Computed values

| Formula | Symmetry | System | Functional | Remark | Result |
|---|---|---|---|---|---|
| Cd3S4Zn | I-42m | - | GGA-PBEsol | doubtful | mean electronic relative permittivity 6.359; long-wavelength refractive index (mean over directions) 2.522 |
| CsHg2Li2RbSe4 | Cmm2 | keeping the CsRbLi2Hg2Te4 lattice | r2SCAN+D3(BJ)-ATM | - | mean electronic relative permittivity 3.856; long-wavelength refractive index (mean over directions) 1.964 |
| Br2Cl4Cs2Se | I4/mmm | (001)-plane biaxial strain: +3% | AM05 | - | mean electronic relative permittivity 3.527; long-wavelength refractive index (mean over directions) 1.878; birefringence (extraordinary less ordinary index) 0.101 |
| Br2Cl2HgNa2 | Cmmm | - | GGA-PBEsol | - | mean electronic relative permittivity 3.461; long-wavelength refractive index (mean over directions) 1.860 |
| Na2LiBrI2 | Cmcm | - | AM05 | - | mean electronic relative permittivity 3.398; long-wavelength refractive index (mean over directions) 1.843 |
| RbSe3Br | R3m | - | GGA-PBEsol | doubtful | mean electronic relative permittivity 5.503; long-wavelength refractive index (mean over directions) 2.346 |
| Ba3CaO5Sr | Cm | - | GGA-PBEsol | - | mean electronic relative permittivity 4.192; long-wavelength refractive index (mean over directions) 2.047 |
| Ba2CsIO6 | R3 | - | r²SCAN | - | mean electronic relative permittivity 3.107; long-wavelength refractive index (mean over directions) 1.763; birefringence (extraordinary less ordinary index) -0.039 |
| NaZnBN2 | I-4m2 | - | r²SCAN | - | mean electronic relative permittivity 3.621; long-wavelength refractive index (mean over directions) 1.903 |
| Al2As4Sr3 | C2/c | (100)-plane biaxial strain: +0.75% | GGA-PBEsol | doubtful | mean electronic relative permittivity 9.578; long-wavelength refractive index (mean over directions) 3.095 |
| Sr2GeO4 | P21/m | at 2 GPa | r²SCAN | - | mean electronic relative permittivity 3.118; long-wavelength refractive index (mean over directions) 1.766 |
| In2SeBr4 | I4/mmm | - | GGA-PBEsol | doubtful | mean electronic relative permittivity 6.118; long-wavelength refractive index (mean over directions) 2.473 |
| HfNO2Y | I2_12_12_1 | - | GGA-PBEsol | - | mean electronic relative permittivity 5.972; long-wavelength refractive index (mean over directions) 2.444 |
| MgSeTe2Zn2 | Imm2 | - | r2SCAN+D3(BJ) | - | mean electronic relative permittivity 6.435; long-wavelength refractive index (mean over directions) 2.537 |
| AuCl3Cs4 | Pm-3m | - | GGA-PBEsol | - | mean electronic relative permittivity 2.914; long-wavelength refractive index (mean over directions) 1.707; birefringence (extraordinary less ordinary index) 0.000 |
| Au2Br6GeSn | R-3 | - | GGA-PBEsol | doubtful | mean electronic relative permittivity 7.612; long-wavelength refractive index (mean over directions) 2.759 |
| Ca2MgO3 | P-3m1 | - | GGA-PBEsol | - | mean electronic relative permittivity 3.769; long-wavelength refractive index (mean over directions) 1.942; birefringence (extraordinary less ordinary index) -0.003 |
| CsRbK2Au2Sb2 | Pm | -1.5% biaxial strain in the (001) plane | GGA-PBEsol | doubtful | mean electronic relative permittivity 7.750; long-wavelength refractive index (mean over directions) 2.784 |
| AgSeTeY | Cmm2 | - | r2SCAN+D3(BJ)-ATM | doubtful | mean electronic relative permittivity 9.066; long-wavelength refractive index (mean over directions) 3.011 |
| LaLuO3 | P-6m2 | - | r2SCAN+D3(BJ) | - | mean electronic relative permittivity 3.446; long-wavelength refractive index (mean over directions) 1.856; birefringence (extraordinary less ordinary index) 0.242 |
| LiSb3O4Br2 | Amm2 | - | r2SCAN+D4 | - | mean electronic relative permittivity 5.698; long-wavelength refractive index (mean over directions) 2.387 |
| Br6CdSn | R-3 | - | GGA-PBEsol | doubtful | mean electronic relative permittivity 5.760; long-wavelength refractive index (mean over directions) 2.400 |
| LiO2RbZn | I-4m2 | - | GGA-PBEsol | - | mean electronic relative permittivity 3.596; long-wavelength refractive index (mean over directions) 1.896; birefringence (extraordinary less ordinary index) -0.098 |
| CdMg3S2Te2 | Pm | (001)-plane biaxial strain: +0.75% | GGA-PBEsol | doubtful | mean electronic relative permittivity 5.601; long-wavelength refractive index (mean over directions) 2.367 |
| BCu2GaSe3Te | P1 | - | GGA-PBEsol | doubtful | mean electronic relative permittivity 11.59; long-wavelength refractive index (mean over directions) 3.404 |
| FScSe | C2/m | - | SG4 | - | mean electronic relative permittivity 6.531; long-wavelength refractive index (mean over directions) 2.556 |
| Cd2Mg2SSe2Te | Amm2 | - | GGA-PBEsol | doubtful | mean electronic relative permittivity 6.140; long-wavelength refractive index (mean over directions) 2.478 |
| Ba2SSe5 | C2 | - | r2SCAN+D3(BJ) | doubtful | mean electronic relative permittivity 5.515; long-wavelength refractive index (mean over directions) 2.348 |
| Sr3In4O9 | R32 | - | r²SCAN | - | mean electronic relative permittivity 4.020; long-wavelength refractive index (mean over directions) 2.005; birefringence (extraordinary less ordinary index) 0.039 |
| Al2F9Sc | P-3m1 | - | r2SCAN+D3(BJ)-ATM | - | mean electronic relative permittivity 1.957; long-wavelength refractive index (mean over directions) 1.399; birefringence (extraordinary less ordinary index) 0.005 |
| Ga2SeTe2 | Cc | - | r2SCAN+D3(BJ)-ATM | - | mean electronic relative permittivity 7.975; long-wavelength refractive index (mean over directions) 2.824 |
| InN4ScY2 | Cmmm | - | GGA-PBEsol | doubtful | mean electronic relative permittivity 10.38; long-wavelength refractive index (mean over directions) 3.222 |